Simulation summary

[r2SCAN+rVV10] wurtzite AlN with 8.33% Li and 16.7% Ti on the cation sublattice, stress-free, one Al36Ti8Li4N48 SQS, homogeneous ferroelectric reversal along the path through the layered-hexagonal nonpolar reference: volume per cation site at the transition state = 20.32 Å³, c/a at the transition state = 1.315, theoretical energy gap (at the transition state) = 1.36 eV
[HSE06] cubic ordered In0.25Al0.75P (P-43m, #215), Ca at the Al position, ordered alloy (remark: not converged with the cell's size; not checked against measurements): ZPL energy for electron capture by the 0 charge state = 2.05 eV, Franck-Condon shift dFC for capture of an electron by a center of charge 0 = 0.27 eV, average phonon energy for electron capture in charge state 0 = 33 meV, lower bound on the Huang–Rhys factor S for electron capture in charge state 0 = 8.1, classical activation energy for non-radiative electron capture by a centre of charge 0 = 2.93 eV, vertical emission energy for radiative electron capture by the 0 state = 1.78 eV
[optB88-vdW//rev-vdW-DF2] SiH3CH3 adsorbed on Ni/Si-terminated NiSi(111) precovered with 6.9 Cl per nm², 1.16 nm² cell (remark: the same calculation in rev-vdW-DF2 missed its lab check on clean surfaces): energy of adsorption (negative = exothermic) = -0.44 eV
[r2SCAN with HSE06 band edges] orthorhombic ordered Mg0.5Zn0.5O (Pmc21, #26), interstitial Ag, chemically ordered alloy, elemental reservoirs (Δμi = 0 for all species) (remark: a lower state may be missing; not checked against measurements): midgap formation energy = 3.21 eV, most stable charge state with the Fermi level at midgap = 1 e
[DD-r2SCAN] corundum (alumina), Ge at the Al position adjacent to Y at the Al position, lowest-energy structure taken separately for each charge (remark: not checked against measurements): lowest principal elastic dipole moment at charge -1 and EF = Ev (positive sign: defect expands the lattice) = 19.3 eV, intermediate principal component of the defect elastic dipole in charge state -1, Fermi energy at the valence-band maximum, positive for a defect that expands the host = 53.0 eV, maximum eigenvalue of the elastic dipole tensor Pij for q = -1 and EF = E_VBM (positive = expansive) = 54.5 eV
[HSE06] baddeleyite (zirconia), Tc at the Zr position, charge +2, spin 1/2, about C1 symmetry, nucleus: O with 1 Tc at 2.15 Å, 3 Zr at 2.18 to 2.31 Å and 2 O at 2.38 to 2.44 Å, 2.15 Å from the atom with the most spin: isotropic ¹⁷O hyperfine constant A_iso = 2.52 MHz, anisotropic ¹⁷O hyperfine coupling constant b (A∥ = a + 2b) = 3.16 MHz, nuclear quadrupole coupling constant of ¹⁷O = -4.11 MHz, electric field gradient asymmetry parameter = 0.25, site spin magnetisation (Voronoi-cell integration) = -0.007 electrons, p-orbital spin population in the atom's PAW sphere = -0.012 electrons
[rev-vdW-DF2] scission of surface-bound CH2CCHC into surface-bound CH2C and CHC on Ir(111) predosed with O to 3.9 atoms/nm², A = 1.03 nm² (remark: not checked against measurements): ΔEr (each adsorbed species calculated separately) = 0.53 eV
[rev-vdW-DF2] amorphous InGaZnO4 with 6.9 OH per nm², band of the Ga-O stretch of O bonded to Ga and W (mixed with the W-O stretch of O bonded to Ga and W; one mode per cell) at the reacting site after the step O-H* + O-WF5* → (O)2WF4* + HF (earlier: WF6 binds at O-H and loses F as HF), 1.2 nm² cell (remark: one small patch, and a learned potential made the glass; the product may have lower forms): ⟨d⟩ of the stretching bonds = 1.855 Å
[DD-RSH-CAM] rutile titanium dioxide (P42/mnm, #136), Ca at the Ti position: calcium displacement from the lattice site in the 0 charge state = 0.32 Å
[harmonic transition-state theory on RPBE//rev-vdW-DF2] hydrogen transfer from cyclo[C(CH2)CHCHCHCH]* to the Si-terminated ZrSi2(021) surface (axes c < a < b), giving cyclo[C(CH2)CCHCHCH]* + H*: lg(k_fwd/s⁻¹) at 200 °C = 5.8, lg(k_fwd/s⁻¹) at 300 °C = 7.0, lg(k_fwd/s⁻¹) at 400 °C = 7.9, log10 of the reverse rate constant in s⁻¹ at 300 °C, per site at unit coverages = 5.3, log10 of the reaction probability per gas-surface collision at 300 °C = -1.8
[transition-state theory on rev-vdW-DF2//r2SCAN+rVV10] (101)-oriented alpha-cristobalite SiO2 with a silanol number of 4.9 OH/nm2 (all single silanols), reaction O-SiH2(NEt2)* + NH3 → O-SiH(NH2)(NEt2)* + H2 (co-reactant's ligand exchange; following O-H* + SiH2(NEt2)2 → O-SiH2(NEt2)* + HNEt2; the grafted Si is bonded to one O of the surface), simulation cell of area 1.63 nm² (remark: r2SCAN+rVV10 missed its lab check on barriers; a higher saddle may lie on the way): log_10 k(300 °C) for barrier crossing by the adsorbed reactant (k in s⁻¹) = 0.6, log_10 k(400 °C) for barrier crossing by the adsorbed reactant (k in s⁻¹) = 2.2
[PBEsol ΔSCF on r2SCAN+rVV10 geometries] adsorbate-free Pt (111) facet, Al atom (bonded to 9 Pt of the surface) of the adsorbed product of the step AlMe2* → AlMe* + Me* (earlier: AlMe3 monomer dissociates at its bond to Me), adsorbate coverage of 0.94 per nm² (remark: not checked against measurements; one Me had left the Al atom beforehand, which the equation doesn't show; the program warned about the relaxation's electronic state; the product may have lower forms): core-level Al 2p3/2 binding-energy shift (relative to Al bonded to 3 C in gaseous AlMe3, after adding the adsorbate-free surface's work function) = -0.72 eV
[PW6B95-D3(BJ)//ωB97X-D3(BJ)] an intermediate of the gas-phase ligand exchange Pt(MeCp)(CH3)3 + Al(C2H5)3 → Pt(C2H5)(MeCp)(CH3)2 + Al(C2H5)2(CH3), singlet, with both the old and the new bonds (remark: not checked against measurements): H − H(separated reactants) at 298 K = 30.2 kJ mol⁻¹
[PBEsol on HSE06 geometries] tetragonal hafnium silicate (HfSiO4) (I41/amd, #141), B at the Si position adjacent to B at the Si position, charge -1, spin 1/2, about C1 symmetry, nucleus: Hf with 8 O at 2.08 to 2.37 Å, 2.32 Å from the atom with the most spin (remark: this charge is never the stable one; the isotropic part lacks core polarization): isotropic hyperfine coupling constant of ¹⁷⁷Hf = -10.2 MHz, ¹⁷⁷Hf anisotropic hyperfine parameter b (A∥ = a + 2b) = -0.37 MHz
[HISS] interstitial H near the interface of amorphous HfO2 on monolayer WSe2, 5.6 Å into the amorphous HfO2 from interface 2, bonded to 1 O at charge +1, bonded to 3 Hf at charge -1 (remark: one site in one model; one charge is only metastable; the same calculation in HSE06 missed its lab check): defect level (+1/0) above the valence band edge of monolayer WSe2 = 3.66 eV, defect level (0/-1) above the valence band edge of monolayer WSe2 = -0.13 eV
[LAK on r2SCAN+rVV10 geometries] Re-doped 2H-MoS2 (P63/mmc) with 4.17% of Mo sites substituted (7.7×10²⁰ cm⁻³), bulk layered material, ordered neutral dopants, lattice constants fixed at pristine r2SCAN+rVV10 values, SOC neglected (remark: not checked against measurements): energy of the conduction valley at K relative to the band edge in the undoped host = 0.039 eV, change on doping of the K conduction-band valley energy relative to EC = -0.014 eV